Computed values

According to r2SCAN, for the best-conducting or the mean polarisation, Ti2V3C4 in C2/m (remark: above a zero of ε1 at 0.84 eV that is too damped to count) has an energy ħω_pl of the lowest plasma resonance (highest-conductivity or mean polarisation) of 12.23 eV.